compound  space group  system  lab value  method  remark  electron effective mass [m_0]
PbZnSe2  R3m  on the lattice of PbCdSe2  -  DFT (LDA)  -  0.24
ordered Mg$_{0.25}$Zn$_{0.75}$Se  Cm, no. 8  -  -  DFT-PBE  -  0.11
HgMg$_2$SeTe$_2$  P3m1, no. 156  -  -  WC  -  0.09
InGa6AlN8  Cm  +3% uniaxial strain along [100], other dimensions held  -  LAK  -  0.19
Ga$_2$AlSc$_2$N$_5$  R3m, no. 160  -  -  DFT-PBEsol  -  0.48
Al$_2$Ga$_3$InN$_6$  Cm, no. 8  [010] axis strained uniaxially by +1%  -  DFT-PBEsol  -  0.19
P4S5  P21/m  +1.5% uniaxial strain along [001], other dimensions held  -  rev-vdW-DF2  doubtful  0.81
ordered SnS$_{1.25}$Se$_{0.75}$  Cm, no. 8  -  -  DFT-PBEsol  -  0.34
Rh2O3  R-3c  +1.6% biaxial strain in the (0001) plane, other dimensions held  -  DFT-PBE  -  2.30
ordered W$_{0.5}$Mo$_{0.5}$Te$_2$  P$\bar{6}$m2, no. 187  -  -  rev-vdW-DF2  -  0.46
Sn2GeSiO8  Pmmm  +1.6% uniaxial strain along [100]  -  vdW-DF-C09  -  0.18
CdPt$_3$O$_6$  Cmmm, no. 65  at the lattice parameters of Pt$_3$ZnO$_6$  -  DFT-r2SCAN  doubtful  1.92
Al$_2$Ga$_2$InAs$_5$  Cm, no. 8  ε = +2% along [010], all other strain components zero  -  DFT-PBEsol  -  0.03
ordered Ge$_{0.1}$Si$_{0.9}$  I$\bar{4}$m2, no. 119  [100] axis strained uniaxially by -1.6%  -  GFN1-xTB (tight binding)  doubtful  0.43
GaInO$_3$  R$\bar{3}$, no. 148  -  -  DFT-PBEsol  -  0.16
spinel magnesium gallate  Fd$\bar{3}$m, no. 227  -2% (001) biaxial strain  -  DFT-PBE  -  0.28
14H-silicon carbide  -  (0001) in-plane biaxial strain of +1.6%, no out-of-plane cell relaxation  unstrained SiC (phase not stated): electron mass 0.6 m_e (mean value)  DFT-PBEsol  -  0.44
tetragonal barium titanate  P4mm, no. 99  -  electron mass 6.5 m_e  WC  doubtful  0.64
ZnSnF6  Pm  +2% biaxial strain in the (100) plane, other dimensions held  -  r²SCAN+D3(BJ)-ATM  -  0.50
ordered PbSe$_{0.5}$Te$_{0.5}$  -  2D form  -  rev-vdW-DF2  -  0.15
TaSbV2O10  P4  -1.6% biaxial strain in the (001) plane  -  DFT-PBEsol  -  1.17
SnTiSr$_2$O$_6$  P4/mmm, no. 123  -  -  DFT-PBE  -  0.40
BaZrO3  I4/m  -  -  DFT-r2SCAN  -  1.80
PZT 50/50  I4mm, no. 107  -  -  DFT-PBE  doubtful  0.89